DFT results

Calculations on the (100) surface plane of La2Pd4GaGe3 in P-4m2, #115 with r²SCAN yield a surface energy of 1.20 J/m2.